DFT results

Na3AuTe2 (space group I4132) | DD-r²SCANH | computed band gap 3.6 eV
PtNi4 (space group I4/mmm), ISPIN = 1 | HSE06 | computed band gap 0.0 eV
Al5BNP3As2 (space group Pm), +2% (100) biaxial strain, out-of-plane dimension fixed | CAM-B3LYP | computed band gap 3.6 eV
CoRh3Sb4P4 (space group P1), using the CoRh3As4P4 cell parameters | HSE06 | computed band gap 0.6 eV
C6H14P4O4Te2 (space group P-1) | mBJ | computed band gap 0.9 eV
PdS6Br2 (space group P-1), +0.5% uniaxial strain along [001] | LDA | computed band gap 0.8 eV
Ti5VC6 (space group C2/m) | LDA | computed band gap 0.0 eV
Ba3SrNi2Bi2O12 (space group P-4m2) | HSE06 | computed band gap 0.0 eV
C6H3I2NO3 (space group P-1) | evGW0@r²SCAN | computed band gap 4.8 eV
SrCaAsN (space group Cmcm), using the SrCaAuN cell parameters | HISS+SOC | computed band gap 0.0 eV
SrPdFeSb2 (space group F222) | GGA-PBEsol | computed band gap 0.0 eV
Cs2PdIClBr2 (space group Pm) | HSE06 | computed band gap 2.6 eV
Sc3SiSe2 (space group C2/m), chemically ordered, C2/m | r²SCAN | computed band gap 0.0 eV
Sc2Ti6N (space group Fm-3m), uniaxial strain ε = +3% along [001] | HSE06 | computed band gap 0.0 eV
Ru2Al3 (space group I4/mmm), biaxial ε_∥ = -1.5%, (001) plane | LDA | computed band gap 0.0 eV
Cs2HfClBr5 (space group I4mm) | HSE06 | computed band gap 4.4 eV
FeB2 (space group P6/mmm) | PBEsol+DMFT | computed band gap 0.0 eV
bcc Pd | GGA-PBEsol | computed band gap 0.0 eV [lab value: Pd (Fm-3m): band gap 0 eV (a metal, no gap)]
Nb3SnGe5 (space group C2) | HSE06 | computed band gap 0.0 eV
Pb2Cd6S7Se (space group P3m1) | r²SCAN0 | computed band gap 2.8 eV
Pd8AgAu (space group P2/m) | PBEsol+DMFT | computed band gap 0.0 eV
Li2NaTaSe2S2 (space group Fmm2) | r²SCAN0 | computed band gap 4.1 eV
InSnBi (space group Pnma) | TM | computed band gap 0.0 eV
Ga4BNP4 (space group R3m) | HSE06 | computed band gap 0.6 eV